According to PET-OMAD-S (machine-learned potential), a neutral Te-on-Se antisite defect (site 2 of 2) in Pb₇S₂Se₃Te₂ (P1̄) (28-atom cell, μ_i = μ_i(pure element)) has an energy of formation of 0.4 eV.
According to PBEsol, Rh₂ScZr (Fm3̄m) has a density of states N(E) averaged over approximately E_F ± 0.2 eV of 0.775 states/eV per atom and a mean Fermi speed of 4.182 10⁵ m/s.
At the HSE06 level, Ag₄AuIn (C2/m) (remark: doubtful: it includes the strain energy of another functional's geometry) shows a ΔE_f of -0.1 eV atom⁻¹.
At the HSE06 level, La4SbTe3 (C2/m) shows a calculated VBM–CBM gap of 0.0 eV.
At the BEEF-vdW level, a neutral Si-site vacancy (4-fold site) in InLa₂Pt₄Si₃ (P4̄m2) (30-atom host supercell) shows a density of states N(E) averaged over approximately E_F ± 0.4 eV of 0.599 states/eV per atom.
According to PBEsol+DMFT, CuNi₃S₈ (R3̄) has a maximum long-time d-shell magnetic moment in the paramagnetic phase of 0.391 μB and an instantaneous d-shell moment (maximum over sites) of 1.129 μB.
According to HSE06, a CaCl₃Rb(101) slab (P4/mbm) (film thickness 4.4 Å) has a calculated E_g (direct) of 6.400 eV.
At the r2SCAN level, Al₃Co₃Cu₂Ta (Amm2) shows an average volume per atom of 13 Å^3/atom.
According to r2SCAN, a neutral N interstitial in Mg2RhIn3 (Pmma) (24-atom cell, from the pure elements) has an energy of formation of 1.3 eV.
At the MS1 level, a neutral O vacancy (5-fold site) in Ba6HfO8 (Fm-3m) (30-atom cell, from the pure elements) (remark: doubtful: it includes the strain energy of another functional's geometry) shows an energy of formation of 5.8 eV.
At the r2SCAN level, AgGeP₃Si (Cm) shows a shortest interatomic distance d_min of 2.191 Å.
According to TASK, a Br₃CsK₂(010) slab (Immm) (film thickness 6.9 Å) has an E_vac − E_VBM of 6.1 eV.